trigonal VMo4AlC4 (space group No. 156) / r²SCAN / shear modulus G 118 GPa / Young's modulus 304 GPa
hexagonal NaPt3B2 (space group No. 191) / r²SCAN / shear modulus G 33 GPa / Young's modulus 93 GPa
tetragonal Tl2HgSnSe4 (space group No. 121) / r2SCAN+rVV10 / shear modulus G 15 GPa / Young's modulus 38 GPa
trigonal Yb3Mg2Ga (space group No. 164) / r²SCAN / shear modulus G 21 GPa / Young's modulus 54 GPa